Simulation summary

Within HSE06, a F–Cl defect pair (F$_\text{i}$–Cl$_\text{O}$) in monoclinic ZrO$_2$ (P2$_1$/c, monoclinic) (lowest-energy configuration for each charge state) (remark: not checked against measurements) is found to have a relaxation volume (charge +2, Fermi level at the valence band top) of 15.6 Å³, a relaxation volume (charge +2, Fermi level at the conduction band bottom) of 14.4 Å³, a slope of the formation energy with tensile biaxial strain in the (001) plane (charge +2, Fermi level at the valence band top) of -20 meV/% and a slope of the formation energy with tensile strain under uniaxial stress along [100] (charge +2, Fermi level at the valence band top) of -53 meV/%. Within r2SCAN, C$_\text{i}$ diffusion in V$_2$N (vanadium nitride) (P$\bar{3}$1m, trigonal) (on the way C takes a site of N and pushes that atom out, at the highest saddle for diffusion along [001], C next to 6 V, host N displaced off the lattice sites) (remark: rough, from a coarse k-mesh) is found to have a relaxation volume of 6.7 Å³. A single additional Si atom in RhSi (rhodium silicide) (P2$_1$3, cubic) (Rh-site kick-out, with the displaced Rh kept in the cell) was studied in r2SCAN (remark: a host atom left its site as it relaxed), where its relaxation volume (216-site supercell) equals 23.4 Å³, its distance from the defect atom to the nearest Rh atom equals 2.18 Å and its Bader charge of the Si defect atom equals 0.94 e. Within PBEsol, In on Zn's site next to a vacancy of Zn in zinc-blende ZnS (F-43m) (in the lowest form on its migration path) (remark: a rival form or path lies close; not checked against measurements) is found to have a relaxation volume (charge -1, Fermi level at the valence band top) of -1.3 Å³ and a relaxation volume (charge -1, Fermi level at the conduction band bottom) of -10.1 Å³. A S–As defect pair (S$_\text{Si}$–As$_\text{Si}$) in Si (lowest-energy configuration for each charge state) was studied in DD-r²SCAN, where its relaxation volume (charge 0) equals 2.3 Å³, its slope of the formation energy with tensile biaxial strain in the (001) plane (charge 0) equals -18 meV/%, its slope of the formation energy with tensile strain under uniaxial stress along [110] (charge 0, minimum over orientations) equals -51 meV/% and its slope of the formation energy with tensile strain under uniaxial stress along [110] (charge 0, maximum over orientations) equals 34 meV/%. Within DD-r²SCAN, a S–As defect pair (S$_\text{O}$–As$_\text{Si}$) in alpha-quartz SiO$_2$ (P3$_2$21, trigonal) (lowest-energy configuration for each charge state) (remark: not checked against measurements) is found to have a relaxation volume (charge 0) of 31.3 Å³. Ir at a substitutional site in bcc Fe (Im$\bar{3}$m, cubic) was studied in PBEsol (remark: the same calculation in RPBE missed its lab check), where its relaxation volume equals 6.0 Å³, its slope of the formation energy with tensile biaxial strain in the (110) plane equals -105 meV/% and its slope of the formation energy with tensile strain under uniaxial stress along [100] equals -26 meV/%. A Ge–C defect pair (Ge$_\text{Al}$–C$_\text{Al}$) in α-Al$_2$O$_3$ (lowest-energy configuration for each charge state) was studied in r2SCAN (remark: not checked against measurements), where its relaxation volume (charge +1, Fermi level at the valence band top) equals 0.5 Å³ and its relaxation volume (charge +1, Fermi level at the conduction band bottom) equals 8.4 Å³. Within HSE06, C on N's site next to Hf on Al's site in wurtzite AlN (P63mc) (in its lowest form at each charge) (remark: not checked against measurements) is found to have a relaxation volume (charge -1, Fermi level at the valence band top) of 13.5 Å³, a relaxation volume (charge -1, Fermi level at the conduction band bottom) of 6.5 Å³, a slope of the formation energy with tensile biaxial strain in the (001) plane (charge -1, Fermi level at the valence band top) of -429 meV/%, a slope of the formation energy with tensile strain under uniaxial stress along [100] (charge -1, Fermi level at the valence band top, minimum over orientations) of -156 meV/% and a slope of the formation energy with tensile strain under uniaxial stress along [100] (charge -1, Fermi level at the valence band top, maximum over orientations) of -145 meV/%. P$_\text{i}$ diffusion in W (Pm$\bar{3}$n, cubic) (P in 5-fold W coordination at the rate-determining saddle point for three-dimensional diffusion) was studied in r2SCAN (remark: rough, from a coarse k-mesh), where its relaxation volume equals 17.4 Å³. Within r2SCAN, Mg on Hf's site next to Y on Zr's site in HfZrO4 (Pc) (an ordered alloy, in its lowest form at each charge) (remark: the pair may not be bound; not checked against measurements) is found to have a relaxation volume (charge -3, Fermi level at the valence band top) of 9.8 Å³, a relaxation volume (charge -3, Fermi level at the conduction band bottom) of 3.6 Å³, a slope of the formation energy with tensile biaxial strain in the (001) plane (charge -3, Fermi level at the valence band top) of -140 meV/% and a slope of the formation energy with tensile strain under uniaxial stress along [100] (charge -3, Fermi level at the valence band top) of 24 meV/%. Within HSE06, a P–Mg defect pair (P$_\text{Si}$–Mg$_\text{Si}$) in 4H-SiC (P6$_3$mc, hexagonal) (lowest-energy configuration for each charge state) (remark: not checked against measurements) is found to have a relaxation volume (charge 0) of 4.7 Å³, a slope of the formation energy with tensile biaxial strain in the (001) plane (charge 0) of -124 meV/%, a slope of the formation energy with tensile strain under uniaxial stress along [100] (charge 0, minimum over orientations) of -95 meV/% and a slope of the formation energy with tensile strain under uniaxial stress along [100] (charge 0, maximum over orientations) of -19 meV/%. Within HSE06, Zn on In's site next to interstitial F in bixbyite In2O3 (Ia-3) (in its lowest form at each charge) (remark: not checked against measurements) is found to have a relaxation volume (charge -1, Fermi level at the valence band top) of 4.4 Å³ and a relaxation volume (charge -1, Fermi level at the conduction band bottom) of -1.5 Å³. Within r2SCAN, the bound O–vacancy pair, with the vacancy on the Si site, in CoSi$_2$ (cobalt silicide) (Fm$\bar{3}$m, cubic) (O coordination: 1 Si + 2 Co) (remark: rough, from a coarse k-mesh) is found to have a relaxation volume of 2.8 Å³. A N–F defect pair (N$_\text{O}$–F$_\text{O}$) in rhombohedral LaAlO$_3$ (lowest-energy configuration for each charge state) was studied in HSE06 (remark: rough, as the host's stress is far from linear; not checked against measurements), where its relaxation volume (charge 0) equals 3.3 Å³, its slope of the formation energy with tensile biaxial strain in the (001) plane (charge 0) equals -55 meV/%, its slope of the formation energy with tensile strain under uniaxial stress along [100] (charge 0, minimum over orientations) equals -47 meV/% and its slope of the formation energy with tensile strain under uniaxial stress along [100] (charge 0, maximum over orientations) equals 43 meV/%. Within PBEsol, S at a substitutional site in Au (remark: this method missed its lab check) is found to have a relaxation volume of 1.3 Å³, a slope of the formation energy with tensile biaxial strain in the (111) plane of -9 meV/%, a slope of the formation energy with tensile strain under uniaxial stress along [100] (minimum over orientations) of -2 meV/% and a slope of the formation energy with tensile strain under uniaxial stress along [100] (maximum over orientations) of 0 meV/%.